V<sub>2</sub>MnFe in Fm-3m by r²SCAN -> PDOS(E<sub>F</sub>) of vanadium 3d orbitals per eV per atom of V 0.41, PDOS(E<sub>F</sub>) of manganese 3d orbitals per eV per atom of Mn 0.22, PDOS(E<sub>F</sub>) of iron 3d orbitals per eV per atom of Fe 0.17
Zr<sub>2</sub>Tc in Cmcm by r²SCAN -> PDOS(E<sub>F</sub>) of zirconium 4d orbitals per eV per atom of Zr 0.64, PDOS(E<sub>F</sub>) of technetium 4d orbitals per eV per atom of Tc 0.39
La2Ni2Ru in C2/c by r²SCAN -> PDOS(E<sub>F</sub>) of lanthanum 5d orbitals per eV per atom of La 0.47, PDOS(E<sub>F</sub>) of lanthanum 4f orbitals per eV per atom of La 0.068, PDOS(E<sub>F</sub>) of nickel 3d orbitals per eV per atom of Ni 0.79, PDOS(E<sub>F</sub>) of ruthenium 4d orbitals per eV per atom of Ru 1.26
Pd<sub>2</sub>PtAl<sub>2</sub> in Cmc2<sub>1</sub> by r²SCAN -> PDOS(E<sub>F</sub>) of palladium 4d orbitals per eV per atom of Pd 0.20, PDOS(E<sub>F</sub>) of platinum 5d orbitals per eV per atom of Pt 0.21, PDOS(E<sub>F</sub>) of aluminum 3p orbitals per eV per atom of Al 0.28
CaLa2Zn4Si4 in Immm by r²SCAN -> PDOS(E<sub>F</sub>) of calcium 3d orbitals per eV per atom of Ca 0.42, PDOS(E<sub>F</sub>) of lanthanum 5d orbitals per eV per atom of La 1.14, PDOS(E<sub>F</sub>) of lanthanum 4f orbitals per eV per atom of La 0.071, PDOS(E<sub>F</sub>) of zinc 3d orbitals per eV per atom of Zn 0.013, PDOS(E<sub>F</sub>) of silicon 3p orbitals per eV per atom of Si 0.19
Y<sub>6</sub>AsP<sub>2</sub>S<sub>3</sub> in C2/m by r²SCAN -> PDOS(E<sub>F</sub>) of yttrium 4d orbitals per eV per atom of Y 0.52, PDOS(E<sub>F</sub>) of arsenic 4s orbitals per eV per atom of As 0.004, PDOS(E<sub>F</sub>) of arsenic 4p orbitals per eV per atom of As 0.089, PDOS(E<sub>F</sub>) of phosphorus 3p orbitals per eV per atom of P 0.069, PDOS(E<sub>F</sub>) of sulfur 3p orbitals per eV per atom of S 0.071
LaRh<sub>5</sub>Si<sub>2</sub> in Immm by r²SCAN -> PDOS(E<sub>F</sub>) of lanthanum 5d orbitals per eV per atom of La 0.25, PDOS(E<sub>F</sub>) of lanthanum 4f orbitals per eV per atom of La 0.062, PDOS(E<sub>F</sub>) of rhodium 4d orbitals per eV per atom of Rh 0.55, PDOS(E<sub>F</sub>) of silicon 3p orbitals per eV per atom of Si 0.18
Nb<sub>6</sub>ZnIn in Cmmm by r²SCAN -> PDOS(E<sub>F</sub>) of niobium 4d orbitals per eV per atom of Nb 0.68, PDOS(E<sub>F</sub>) of zinc 3d orbitals per eV per atom of Zn 0.018, PDOS(E<sub>F</sub>) of indium 5s orbitals per eV per atom of In 0.033, PDOS(E<sub>F</sub>) of indium 5p orbitals per eV per atom of In 0.28